Simulation summary

- Pb2S3Zn [C2/m, #12]: hybrid DFT (HSE06) mean distance d_avg of the 2 nearest atoms from the Zn site 2.287 angstrom